DFT results

Q: What does DFT-LDA give for a sheet of NbOI2 [C2] (1 layer)?
A: The ionisation energy is 5.4 eV.

Task: estimate the PET-OMat-S (machine-learned potential) result for Sc2NiAl3 [P-3m1].
Answer: mean atomic volume 17 Å³ per atom

Q: What does rev-vdW-DF2 give for a 2D form of monoclinic HfSSe [P2/m] (3 layers)?
A: The electron affinity χ is 5.4 eV.

Task: estimate the GGA-PBEsol result for the cubic PtInGa(1 1 0) surface [F-43m] (6.5 Å film).
Answer: calculated bandgap energy 0.0 eV